Q: What does GFN1-xTB (tight binding) give for GeC (R$\bar{3}$m) (ε$_{biax}$ = -1.5% in the (10$\bar{1}$0) plane)?
A: The ΔE vs. the undeformed cell is 6.474 meV atom⁻¹ and the mean biaxial stress (tension positive) is -5.501 GPa.

Q: What does LDA give for In$_{2}$Bi$_{2}$Se$_{5}$ (P$\bar{3}$m1) (ε$_{biax}$ = -4.5% in the (0001) plane, all other strains zero)?
A: The ΔE vs. the undeformed cell is 48.66 meV atom⁻¹ and the mean biaxial stress (tension positive) is -7.185 GPa.

Task: estimate the LDA result for zinc-blende MgSe (F$\bar{4}$3m) (ε$_{biax}$ = +2.4% in the (001) plane).
Answer: ΔE vs. the undeformed cell 3.421 meV atom⁻¹ and mean biaxial stress (tension positive) 0.888 GPa

Task: estimate the r²SCAN result for KPtO$_{6}$I (P312) (ε$_{biax}$ = +1.5% in the (11$\bar{2}$0) plane).
Answer: ΔE vs. the undeformed cell 2.152 meV atom⁻¹ and mean biaxial stress (tension positive) 1.461 GPa

Q: What does PET-MAD-S 1.6 (machine-learned potential) give for Si2CSn (Fmm2) (+3.6% biaxial strain in the (001) plane)?
A: The ΔE vs. the undeformed cell is 29.39 meV atom⁻¹ and the mean biaxial stress (tension positive) is 6.780 GPa.

Task: estimate the r²SCAN result for w-BN (-4.5% strain along [11$\bar{2}$0], no Poisson relaxation).
Answer: ΔE vs. the undeformed cell 40.78 meV atom⁻¹ and uniaxial stress (tension positive) -50.77 GPa

Q: What does PET-OMat-S (machine-learned potential) give for YSc$_{2}$AlN$_{4}$ (R$\bar{3}$m) (ε$_{biax}$ = +1.6% in the (10$\bar{1}$0) plane, all other strains zero)?
A: The ΔE vs. the undeformed cell is 8.194 meV atom⁻¹ and the mean biaxial stress (tension positive) is 6.832 GPa.

Q: What does PBEsol+D3(BJ) give for Li$_{2}$TlGaTe$_{4}$ (I$\bar{4}$) (uniaxial strain ∥ [001]: -1%)?
A: The ΔE vs. the undeformed cell is 0.178 meV atom⁻¹ and the uniaxial stress (tension positive) is -0.179 GPa.

Task: estimate the PET-OMat-S (machine-learned potential) result for super-Cmcm InSb (+2.4% strain along [100], no Poisson relaxation).
Answer: ΔE vs. the undeformed cell 4.816 meV atom⁻¹ and uniaxial stress (tension positive) 2.085 GPa

Task: estimate the r²SCAN result for ordered Sn$_{0.25}$Si$_{0.75}$ (Imm2) (+1.6% strain along [001], no Poisson relaxation).
Answer: ΔE vs. the undeformed cell 2.831 meV atom⁻¹ and uniaxial stress (tension positive) 2.397 GPa

Task: estimate the LDA result for TiSi3C4 (Pmm2) (+1% biaxial strain in the (001) plane, other dimensions held).
Answer: ΔE vs. the undeformed cell 3.207 meV atom⁻¹ and mean biaxial stress (tension positive) 4.713 GPa

Task: estimate the MEAM (force field) result for Si$_{3}$C$_{2}$ (Cm) (ε$_{biax}$ = +1.6% in the (001) plane) (remark: doubtful: it relaxed to a cell whose proportions differ from the given one's by over 8%).
Answer: ΔE vs. the undeformed cell 0.519 meV atom⁻¹ and mean biaxial stress (tension positive) 2.836 GPa